We ran rev-vdW-DF2//r²SCAN+rVV10 on the reaction MoOF4 → MoOF3* + F* (opening one of the surface's Si-O bonds) on methyl-functionalized amorphous SiO2 (model of SiOCH) with 2.8 Si-CH3/nm² and 1.4 OH/nm² (1.45 nm² of surface per supercell) (remark: r2SCAN+rVV10 missed its lab check on barriers; a higher saddle may lie on the way; one patch of a glass that a learned potential made; the slab may have a lower form) and found that its ΔE‡ (from the adsorbed state) is 1.06 eV and its transition-state level, with the zero of energy at the separated reactants is 0.36 eV.

We ran r²SCAN+rVV10 on the reaction BuSH → SBu* + H* (by S-H scission, opening one of the surface's Si-Si bonds; BuSH = butanethiol) on Si(100)-(2×1):Cl with one Cl per dimer atom (1.18 nm² of surface per supercell) (remark: this method missed its lab check on barriers) and found that its ΔE‡ (from the adsorbed state) is 1.52 eV and its transition-state level, with the zero of energy at the separated reactants is 1.16 eV.